Computed values

Compound	Case	Method	Remark	Built-in potential at zero displacement field (top minus bottom electron barrier) [V]
ferroelectric o-phase (Pca21) Hf₀.₅Zr₀.₅O₂ (001) layer between two grounded Ti-terminated TiN (111) contacts	8 cation planes thick, ordered alloy, rock-salt TiN strained to fit the film, abrupt single-domain model, polarization counted from cubic fluorite, with 1 O added for each outermost cation at its top interface	PBEsol on r2SCAN+rVV10 geometries	not checked against measurements; a band edge is near the Fermi level in r2SCAN+rVV10, so carriers may spill into the film; electrons in the film probably pin an interface's barrier; such voltages were far off in lab checks, mostly with the wrong sign	0.35